Computed values

rev-vdW-DF2 predicts that InSbS (Pnma) has an enthalpy of formation of -0.3 eV atom⁻¹.
r2SCAN meta-GGA gives Al5CuW2 (P4/mmm) an enthalpy of formation of -0.2 eV atom⁻¹.
r2SCAN meta-GGA predicts that γ-Nb4N3 (I4/mmm) has an enthalpy of formation of -1.1 eV atom⁻¹.
r2SCAN+rVV10 gives Sn2BaNa (Amm2) an enthalpy of formation of -0.5 eV atom⁻¹.
HSE06 hybrid DFT predicts that MoBiO4 (Pna2_1) has an enthalpy of formation of -1.6 eV atom⁻¹.
DFT (PBEsol) predicts that AlPtBa2 (R3m) has an enthalpy of formation of -0.6 eV atom⁻¹.
r2SCAN meta-GGA gives Hf7ZrO16 (P-1) an enthalpy of formation of -3.8 eV atom⁻¹.
r2SCAN meta-GGA gives Sr6In2N (Fm-3m) an enthalpy of formation of -0.5 eV atom⁻¹.